| Compound | Symmetry | Method | Remark | Result |
|---|---|---|---|---|
| film of cubic LuPd (110) on cubic Lu2O3 (110) | - | r2SCAN+rVV10 | - | shortest distance across 2.08 Å; interface dipole 2.02 eV |
| NiGe–Ga2AsSb (110) interface | - | r2SCAN | - | interface energy 0.867 J/m² |
| 1L-W0.25Mo0.75Se2/1L-MoSe2 | - | r2SCAN+rVV10 with HSE06 band edges | - | electron barrier from the lower sheet into the upper 0.0836 eV |
| film of cubic Ni (110) on cubic CsCl (110), coincidence cell 2 | - | r2SCAN+rVV10 | - | shortest distance across 2.48 Å; interface dipole 2.21 eV |
| Fm-3m SrSe(100) on R-3m RbSmO2(0001) | - | r2SCAN+rVV10 | - | work of separation 0.159 J/m²; shortest distance across 3.79 Å; interface dipole 0.422 eV |
| film of cubic AuZn (110) on orthorhombic InS (010), coincidence cell 3 | - | r2SCAN+rVV10 | - | shortest distance across 2.27 Å; interface dipole -1.26 eV |
| Ca on CdTe(001) | - | r2SCAN with HSE06 band edges | this method failed a lab check: a barrier's change between two contacts on one III–V crystal; this method failed a lab check: a barrier's change between two nitrides or other such compounds on Si or Ge | electron barrier -0.370 eV; hole barrier 1.61 eV |
| I41/amd YVO4(100) on R-3m KYS2(0001) | - | r2SCAN+rVV10 with HSE06 band edges | - | valence offset (film less substrate) -3.81 eV; conduction offset (film less substrate) -2.61 eV |
| monolayer HfS2 on Ru(11-20) | - | r2SCAN+rVV10 | the sheet didn't stay whole | unrelaxed work of separation 2.81 J/m²; spacing 1.34 Å; work function of the contact 4.45 eV; change of vacuum level on adding the sheet 0.716 eV |
| In0.1875Al0.6875Ga0.125N/Ga0.5625Al0.4375N heterojunction, coherently strained to (0001)-oriented ZnO | - | HSE06+SOC | this method failed a lab check: barrier for holes | hole barrier from the first layer into the second -0.143 eV |
| film of tetragonal Ta2Ni (110) on orthorhombic FeAs2 (101) | - | r2SCAN+rVV10 | this method failed a lab check: work of separation | work of separation 4.34 J/m² |
| hexagonal LiPd (10-11)/tetragonal CuGaS2 (110) interface | - | r2SCAN+rVV10 with HSE06 band edges | this method failed a lab check: a barrier's change between two metals on one substrate | electron barrier 0.750 eV; hole barrier 1.43 eV |
| film of cubic C (111) on trigonal CaZn2P2 (0001) | - | r2SCAN+rVV10 | - | shortest distance across 2.00 Å |
| film of trigonal BeF2 (10-11) on cubic SrS (100) | - | r2SCAN+rVV10 | - | work of separation 0.670 J/m²; shortest distance across 2.10 Å; interface dipole 1.30 eV |
| Co3Ga4Li | Im-3m | r2SCAN | - | net magnetic moment 0.00 μB per atom |
| P63/mmc MoSe2(0001) on R-3m RbTmS2(10-14) | - | r2SCAN+rVV10 with HSE06 band edges | 4f levels left out | valence offset (film less substrate) 0.0602 eV; conduction offset (film less substrate) -1.72 eV |